Computed values

crystal  symmetry  method  result
magnesium zinc oxide MgZnO₂  Pna2₁, No. 33  DFT-r2SCAN  n (E ∥ a) 1.835; refractive index for light polarized along the b axis 1.830; n_c 1.851
defect chalcopyrite In₂HgTe₄  I4̄, No. 82  DFT-r2SCAN  refractive index for light polarized perpendicular to the c axis 3.127; n_c 3.096
intermetallic Ba₃Sn₂  P4₃2₁2, No. 96  DFT-r2SCAN  refractive index for light polarized perpendicular to the c axis 4.347; n_c 4.308
calcium magnesium bismuth antimonide Ca₂MgBiSb  Cmc2₁, No. 36  DFT-r2SCAN  n (E ∥ a) 3.213; refractive index for light polarized along the b axis 3.241; n_c 3.182
Cd₅SeS₄  R3m, No. 160  r²SCAN and r²SCAN+rVV10  refractive index for light polarized perpendicular to the c axis 2.391; n_c 2.384
gallium telluride Ga₂Te₅  Cc, No. 9  DFT-r2SCAN  refractive index for light polarized along the b axis 3.160; n_c 3.374; n (E ∥ a) 4.210
SrAs₂F₁₂  I4̄2d, No. 122  DFT-r2SCAN  refractive index for light polarized perpendicular to the c axis 1.322; n_c 1.339
Al₂CS  I4̄2d, No. 122  DFT-r2SCAN  refractive index for light polarized perpendicular to the c axis 2.475; n_c 2.411
MgBa₂Si₂O₇  P4̄2₁m, No. 113  DFT-r2SCAN  refractive index for light polarized perpendicular to the c axis 1.669; n_c 1.699
calcium silver titanium sulfide CaAg₂TiS₄  I4̄2m, No. 121  DFT-r2SCAN  refractive index for light polarized perpendicular to the c axis 2.500; n_c 2.615
Mg2CdSeS2  Cmc21  r²SCAN and r²SCAN+rVV10  n (E ∥ a) 2.101; refractive index for light polarized along the b axis 2.104; n_c 2.129
KBePO4  Pna21  DFT-r2SCAN  n (E ∥ a) 1.549; refractive index for light polarized along the b axis 1.547; n_c 1.553